First-principles data

SrLaSbS (R3m)
functional: DFT (PBEsol)
remark: without LO-TO splitting
ω_max(Γ): 185 cm⁻¹

GaGe₄Mn₄Zn₃ (Amm2)
functional: DFT (PBEsol)
remark: without LO-TO splitting
ω_max(Γ): 282 cm⁻¹

GaIr₂Ti (I4/mmm)
functional: DFT (r2SCAN)
remark: without LO-TO splitting
ω_max(Γ): 269 cm⁻¹

Ag₂BaGe₂ (I4/mmm)
functional: rev-vdW-DF2
remark: without LO-TO splitting
ω_max(Γ): 178 cm⁻¹

Ti4Ni4In2BiSb (I-4), -1.5% biaxial strain in the (001) plane
functional: HSEsol
remark: without LO-TO splitting
ω_max(Γ): 290 cm⁻¹

Au₂IrZn₃Zr₃ (P-62m)
functional: DFT (PBEsol)
remark: without LO-TO splitting
ω_max(Γ): 221 cm⁻¹

Ti4CuAl3 (P3m1)
functional: SevenNet-l3i5 (machine-learned potential)
remark: without LO-TO splitting
ω_max(Γ): 331 cm⁻¹

Nb₃Te₂ (I4/mmm), +2% biaxial strain in the (001) plane, other dimensions held
functional: rVV10
remark: without LO-TO splitting
ω_max(Γ): 251 cm⁻¹

F₆NaRbZn (P312)
functional: DFT (PBEsol)
remark: doubtful: a missing or small moment may come from starting with too little spin, or none; without LO-TO splitting
ω_max(Γ): 471 cm⁻¹

MoNi2Zn (P4/mmm)
functional: DFT (r2SCAN)
remark: without LO-TO splitting
ω_max(Γ): 268 cm⁻¹

Ti4PtLi (P4/mmm)
functional: PET-OMat-S (machine-learned potential)
remark: without LO-TO splitting
ω_max(Γ): 377 cm⁻¹

GeW (P4/nmm)
functional: vdW-DF3-opt2
remark: without LO-TO splitting
ω_max(Γ): 224 cm⁻¹